DFT results

* CuCdGaS3 in Cc, P1 order with 71% unlike pairs: HSE12 (remark: doubtful: it includes the strain energy of another functional's geometry) energy relative to the Cm order 0.627 meV/atom
* Cu2CdSiS3Te in Cm: PET-MAD-S 1.6 (machine-learned potential) (remark: without LO-TO splitting) top optical phonon 467 cm-1